DFT results

Compound, Symmetry, Case, Theory, Remark, Result
Sc–N bond cleavage in Sc(OH)F(H2O)-NHSc(OH)2(H2O) (a cluster model of ScN) by HF2⁻ in aqueous solution, -, "3 added explicit waters, c(etchant) = 1 mol/L, via initial addition of the new group to the metal", PBE0-D3(BJ)/SMD//B3LYP-D4, "this method missed its lab check; the metal has fewer neighbors than in many solids, so may react far more easily than its film; the metal may hold too few waters; ωB97M-V's barriers on metals are below measured ones; forms with a further bridge, which can be much lower, were left out", "ΔG‡(25 °C, largest rise from reactants or any earlier minimum) 50.1 kJ/mol; base-10 logarithm of the per-bond Eyring rate in s⁻¹ at 25 °C and an etchant concentration of 1 mol L⁻¹ 4.0"
Pt, Fm-3m, "F interstitial at the 60° 1/2⟨110⟩ dislocation, b = 1/2⟨110⟩, ξ ∥ ⟨110⟩, (111) glide plane, defect repeated periodically every 8.3 Å along the line", r2SCAN on PBEsol geometries, this method missed its lab check in other metals, dislocation binding energy Eb (Eb > 0 means attraction) 2.69 eV